We ran DFT-HSE06 on tellurium replacing molybdenum in cubic MoBaO3 (12.5% Te-doped) (remark: doubtful: the cell's symmetry or starting geometry may have kept it from a lower structure) and found that its density of states within about 0.4 eV of the Fermi level is 0.239 states/eV per atom.
We ran DFT-r2SCAN on Co3Ti7 [P63mc, no. 186] and found that its density of states within about 0.4 eV of the Fermi level is 1.155 states/eV per atom.
When NiAs-type CuSn is calculated with WC, the density of states within about 0.4 eV of the Fermi level is 0.337 states/eV per atom.
We ran DFT-HSE06 on Ni substituting for Ti in TiAl2 [I41/amd] (1 in 8) and found that its density of states within about 0.4 eV of the Fermi level is 0.319 states/eV per atom.
When Zr2ScMg [Pmm2, no. 25] is calculated with DFT-PBEsol, the density of states within about 0.4 eV of the Fermi level is 1.118 states/eV per atom.
When the neutral rhodium vacancy (4-fold site) in Rh6SrSbAs3 [P-6m2, no. 187] (33 atoms per supercell) is calculated with DFT-r2SCAN, the density of states within about 0.4 eV of the Fermi level is 0.485 states/eV per atom.
We ran DFT-r2SCAN on the neutral manganese vacancy in Ni5PtMn2 [Pbam, no. 55] (32 atoms per supercell) and found that its density of states within about 0.4 eV of the Fermi level is 0.745 states/eV per atom, its spin polarisation near the Fermi level is -40.41 %, its net spin moment of the cell is 40.82 μB and its largest spin moment on one atom is 3.744 μB.
We ran DFT-HSE06 on WNb5 [C2/m, no. 12] and found that its density of states within about 0.4 eV of the Fermi level is 0.999 states/eV per atom.
We ran r2SCAN+D4 on magnesium replacing aluminum in AlGa2N2As [Imm2, no. 44] (on 1 of 5 sublattice sites) and found that its density of states within about 0.4 eV of the Fermi level is 0.096 states/eV per atom.
When a neutral gold self-interstitial in Sn6CuAu2Ni3 [P-31m, no. 162] (36 atoms per supercell) is calculated with vdW-DF-C09, the density of states within about 0.4 eV of the Fermi level is 0.422 states/eV per atom.
When the neutral titanium vacancy (site 2 of 2) in Ti3Ta2C5 [R-3m, no. 166] (40 atoms per supercell) is calculated with DFT-r2SCAN, the density of states within about 0.4 eV of the Fermi level is 0.244 states/eV per atom.
We ran DFT-HSE06 on a neutral vacancy (12-fold site) in vanadium [Pm-3n, no. 223] (32 atoms per supercell) and found that its density of states within about 0.4 eV of the Fermi level is 0.899 states/eV per atom.
When Co7Ge4 [P-6m2] is calculated with DFT-r2SCAN, the density of states within about 0.4 eV of the Fermi level is 0.827 states/eV per atom, the spin polarisation near the Fermi level is -44.13 % and the largest spin moment on one atom is 1.837 μB.
We ran HISS on Sn3Ge7Si6 [Cm] and found that its density of states within about 0.4 eV of the Fermi level is 0.011 states/eV per atom.
When the neutral gallium vacancy (site 3 of 3) in Ga4Ni3IrY2 [P-4m2, no. 115] (30 atoms per supercell) is calculated with DFT (LDA), the density of states within about 0.4 eV of the Fermi level is 0.634 states/eV per atom.
We ran DFT-r2SCAN on the neutral vanadium vacancy in VTi2Zr2N5 [R-3m, no. 166] (40 atoms per supercell) and found that its density of states within about 0.4 eV of the Fermi level is 0.422 states/eV per atom.
When magnesium replacing silver (12-fold site) in Zn4Ag8La [I4/mmm, no. 139] (12.5% Mg-doped) is calculated with DFT-PBEsol, the density of states within about 0.4 eV of the Fermi level is 0.401 states/eV per atom.
When a neutral phosphorus-on-vanadium antisite defect (14-fold site) in V5B2P [I4/mcm, no. 140] (32 atoms per supercell) is calculated with vdW-DF-cx, the density of states within about 0.4 eV of the Fermi level is 0.465 states/eV per atom.
We ran DFT-HSE06 on the neutral tin vacancy in Sn2Ti5 [C2/m, no. 12] (28 atoms per supercell) and found that its density of states within about 0.4 eV of the Fermi level is 0.693 states/eV per atom.
We ran r2SCAN+rVV10 on zinc replacing aluminum in AlPd2Ba [R-3m, no. 166] (on 1 of 8 sublattice sites) and found that its density of states within about 0.4 eV of the Fermi level is 0.414 states/eV per atom.
We ran DFT-PBEsol on germanium replacing arsenic in BiSr5As2 [Fmmm, no. 69] (on 1 of 8 sublattice sites) and found that its density of states within about 0.4 eV of the Fermi level is 0.319 states/eV per atom.
When the neutral niobium vacancy in ZnPd6Nb [P4/mmm, no. 123] (32 atoms per supercell) is calculated with DFT-r2SCAN, the density of states within about 0.4 eV of the Fermi level is 0.740 states/eV per atom.
We ran r2SCAN+rVV10 on tungsten replacing chromium in Ru3Cr [P-6m2, no. 187] (on 1 of 9 sublattice sites) and found that its density of states within about 0.4 eV of the Fermi level is 0.983 states/eV per atom.
When arsenic replacing nitrogen (site 1 of 2) in Mo3NbTi2N6 [R3, no. 146] (on 1 of 24 sublattice sites) is calculated with r2SCAN+SOC, the density of states within about 0.4 eV of the Fermi level is 0.347 states/eV per atom.
We ran SG4 on Ga substituting for In (site 1 of 3) in Y2PdIn8 [P4/mmm] (1 in 24) and found that its density of states within about 0.4 eV of the Fermi level is 0.369 states/eV per atom.
We ran AM05 on the neutral vanadium vacancy (14-fold site) in Al2V6C [Immm, no. 71] (36 atoms per supercell) and found that its density of states within about 0.4 eV of the Fermi level is 0.829 states/eV per atom.
When lutetium replacing titanium in hexagonal titanium diboride (on 1 of 8 sublattice sites) is calculated with r2SCAN-L, the density of states within about 0.4 eV of the Fermi level is 0.141 states/eV per atom.
We ran MS0 on a neutral nickel-on-cobalt antisite defect in NiCo4Si5 [P4/m, no. 83] (30 atoms per supercell) and found that its density of states within about 0.4 eV of the Fermi level is 0.402 states/eV per atom, its spin polarisation near the Fermi level is -18.38 %, its net spin moment of the cell is 5.181 μB and its largest spin moment on one atom is 0.781 μB.
We ran HISS on a neutral palladium-on-indium antisite defect in In2Pd9Y [P4/mmm, no. 123] (24 atoms per supercell) and found that its density of states within about 0.4 eV of the Fermi level is 0.434 states/eV per atom.
We ran HSEsol on tin replacing aluminum (7-fold site) in Al7Au2Sr3 [C2/m, no. 12] (on 1 of 21 sublattice sites) and found that its density of states within about 0.4 eV of the Fermi level is 0.343 states/eV per atom.
We ran WC on Ti4O5 [I4/m, no. 87] and found that its density of states within about 0.4 eV of the Fermi level is 0.497 states/eV per atom.
We ran r2SCAN-L on a neutral O interstitial in K3TiTa2O9 [P-3m1] (30-atom cell) and found that its density of states within about 0.4 eV of the Fermi level is 0.247 states/eV per atom.